Computed values

[rev-vdW-DF2] the reaction TiCp2* → Ti(Cp)* + (Cp)* on Si-terminated C49-TiSi2(021) (axes a < c < b): Ti-C distance in the transition state (breaking bond) = 3.23 Å, magnitude of the transition state's imaginary frequency (rigid slab) = 104 cm-1, net Bader charge on the adsorbate in the transition state = 0.25 e, zero-point correction to the forward barrier = -0.06 eV
[rev-vdW-DF2] Ti(CH3)Cl* dissociation into TiCl* and CH3* on the Si/Ti-terminated Ti5Si3(0001) surface: Ti-C distance in the transition state (breaking bond) = 2.73 Å, magnitude of the transition state's imaginary frequency (rigid slab) = 96 cm-1, net Bader charge on the adsorbate in the transition state = -0.17 e, zero-point correction to the forward barrier = -0.03 eV